According to PBE, beta-cristobalite SiO₂ (I4̄2d, #122) (at 5 GPa) has a cell parameter a of 4.644 Å, a unit-cell edge length c of 7.323 Å, a crystallographic density Dx of 2.527 g/cm³, a mean nearest-neighbour distance of 1.624 Å, a shortest Si nearest-neighbour distance of 1.624 Å and a largest Si–ligand distance in the first coordination shell of 1.624 Å. In the lab, SiO2 (phase not stated) at ambient pressure shows a density of 2.65 g/cm³ (crystalline). In the lab, SiO2 (β-cristobalite, I-42d) at ambient pressure shows a = 5.07, c = 7.17 Å. According to PBE, Pb₃HfTi₂O₉ (P4mm, #99) has a directionally averaged hole effective mass (harmonic mean) of 0.589 m_0. At the MACE-MPA-0 (machine-learned potential) level, Cu2CoPtAl4 (Cmmm) (+2% biaxial strain in the (100) plane) (remark: doubtful: it relaxed to a cell whose proportions differ from the given one's by over 8%) shows an average volume per atom of 13 A^3/atom. At the PBE level, cubic Laves phase NbCo₂ (+3% biaxial strain in the (001) plane, other dimensions held) (remark: doubtful) shows an E_strain of 32.06 meV/atom. According to GW (G0W0@PBEsol), WMo₃S₄Te₄ (Pm, #6) has a theoretical direct gap Eg,dir of 1.244 eV. According to r2SCAN, In₄V₂O₇ (P3̄m1, #164) has an effective mass of electrons of 0.72 m_0. At the PET-OMAD-S (machine-learned potential) level, Zn₂STe (P4̄m2, #115) (-0.75% biaxial strain in the (110) plane) (remark: without LO-TO splitting) shows a highest phonon wavenumber at q = 0 (without LO–TO splitting) of 268 cm^-1. According to HSE06, Ge (P4₃2₁2, #96) (+0.75% uniaxial strain along [110]) (remark: doubtful: the step to a band edge, which was taken from another method's bands, may not hold here) has a theoretical VBM–CBM gap of 0.7 eV. At the PBEsol+D3(BJ) level, LiGa₃ (Pm3̄m, #221) (remark: without LO-TO splitting) shows a highest phonon wavenumber at q = 0 (without LO–TO splitting) of 344 cm^-1. According to PET-MAD-S 1.6 (machine-learned potential), Ti₃W₃Al₂C₄ (P3̄m1, #164) has a C44 of 149.8 GPa. According to PBEsol, In2BP2As (I-4m2) has a theoretical VBM–CBM gap of 0.0 eV. At the optB86b-vdW level, Ru3SnC (Pm-3m) shows a ΔHf of 0.0 eV atom⁻¹. At the PBE level, SnPtTe4 (P2/m) (+2.4% uniaxial strain along [010], other dimensions held) shows a theoretical VBM–CBM gap of 0.0 eV. At the PBE level, BeFeNi2 (P4/mmm) (+2.25% biaxial strain in the (001) plane) shows a relative change in the (001) interplanar spacing of -2.538 %. At the PBE level, AgNiAsCl (R3m, #160) (-0.8% biaxial strain in the (0001) plane) shows a density of states within about 0.2 eV of the Fermi energy of 0.619 states/eV per atom, an average vF of 3.231 10⁵ m/s, an E_strain of 0.543 meV/atom and an average in-plane normal stress (+ tensile, − compressive) of -0.524 GPa. According to PBEsol, ZrTiO₄ (Cm, #8) (+3% biaxial strain in the (001) plane, other dimensions held) has a directionally averaged hole effective mass (harmonic mean) of 1.568 m_0, an E_strain of 20.31 meV/atom and an average in-plane normal stress (+ tensile, − compressive) of 8.601 GPa.